Formula	Method	Remark	Result
amorphous Ge₅₀Se₂₇Te₂₃	r2SCAN+rVV10	a learned potential made the glass	mean Born charge of Ge 2.01 e; mean Born charge of Se -2.21 e; mean Born charge of Te -1.78 e
amorphous 83SiO₂–14B₂O₃–2.9P₂O₅ (mol%)	r2SCAN+rVV10	a learned potential made the glass; the cells have voids	mean Born charge of B 2.26 e; mean Born charge of O -1.56 e; mean Born charge of P 3.33 e; mean Born charge of Si 3.19 e
amorphous 75.8SnO₂–24.2In₂O₃ (mol%)	r2SCAN+rVV10	a learned potential made the glass	mean Born charge of In 3.39 e; mean Born charge of O -2.11 e; mean Born charge of Sn 4.09 e
amorphous Si₀.₅₂Al₀.₂₉Zr₀.₁B₀.₀₉O₁.₄₀₈N₀.₂₆₈	r2SCAN+rVV10	a learned potential made the glass	mean Born charge of Al 2.81 e; mean Born charge of B 2.22 e; mean Born charge of N -2.14 e; mean Born charge of O -1.83 e; mean Born charge of Si 3.26 e; mean Born charge of Zr 4.46 e
amorphous B67Si33 oxynitride with 26% N	r2SCAN+rVV10	a learned potential made the glass	mean Born charge of B 2.18 e; mean Born charge of N -1.94 e; mean Born charge of O -1.65 e; mean Born charge of Si 3.30 e
amorphous Hf54Si27Zr19 oxide	r2SCAN+rVV10	a learned potential made the glass	mean Born charge of Hf 4.81 e; mean Born charge of O -2.24 e; mean Born charge of Si 3.55 e; mean Born charge of Zr 4.90 e
amorphous Sb₃₆Te₃₉Se₂₅	r2SCAN+rVV10	a learned potential made the glass	mean Born charge of Sb 3.59 e; mean Born charge of Se -2.69 e; mean Born charge of Te -1.68 e
a-Al-Ba-B-O-N (cation ratio Al:Ba:B = 73:22:5, N/(N+O) = 0.47)	r2SCAN+rVV10	a learned potential made the glass	mean Born charge of Al 2.48 e; mean Born charge of B 1.49 e; mean Born charge of Ba 2.68 e; mean Born charge of N -2.35 e; mean Born charge of O -2.08 e
amorphous Si4O5N2	r2SCAN+rVV10	a learned potential made the glass; the cells have voids	mean Born charge of N -2.03 e; mean Born charge of O -1.72 e; mean Born charge of Si 3.17 e
amorphous Al62Hf24Mg14 oxide	r2SCAN+rVV10	a learned potential made the glass	mean Born charge of Al 2.83 e; mean Born charge of Hf 4.48 e; mean Born charge of Mg 2.11 e; mean Born charge of O -2.01 e
amorphous Ta62Nb24La14 oxide	r2SCAN+rVV10	a learned potential made the glass	mean Born charge of La 4.52 e; mean Born charge of Nb 5.91 e; mean Born charge of O -2.47 e; mean Born charge of Ta 6.13 e
amorphous Si₃₅Ge₂₉Se₃₆	r2SCAN+rVV10	a learned potential made the glass	mean Born charge of Ge 0.73 e; mean Born charge of Se -1.64 e; mean Born charge of Si 1.07 e
amorphous C₅₀H₅₀ (density 2.273 g/cm³)	r2SCAN+rVV10	a learned potential made the glass; the glass is under strong stress	mean Born charge of C -0.03 e; mean Born charge of H 0.03 e
amorphous 67.1SiO₂–22Y₂O₃–11MgO (mol%)	r2SCAN+rVV10	a learned potential made the glass	mean Born charge of Mg 2.06 e; mean Born charge of O -1.88 e; mean Born charge of Si 3.19 e; mean Born charge of Y 3.67 e
amorphous Zr50Ti30Pb20 oxide	r2SCAN+rVV10	a learned potential made the glass	mean Born charge of O -2.61 e; mean Born charge of Pb 3.25 e; mean Born charge of Ti 4.80 e; mean Born charge of Zr 5.22 e
amorphous Si₃₇Ge₁₀Te₅₃	r2SCAN+rVV10	a learned potential made the glass	mean Born charge of Ge 1.64 e; mean Born charge of Si 1.26 e; mean Born charge of Te -1.18 e